## amorphous SiO2 with 4.1 Si-CH3 per nm², C atom (in a molecule with no bond to the surface; bonded to 3 H and C; one of 3 alike) of intact adsorbed GaEt3, coverage 0.69 per nm²
PBEsol ΔSCF on r2SCAN+rVV10 geometries results
remark: its lab check passed, but had no case like this; one small patch, and a learned potential made the glass
C 1s core-level binding energy (CLBE, from the surface's pre-adsorption vacuum level, aligned to one measured peak): 289.13 eV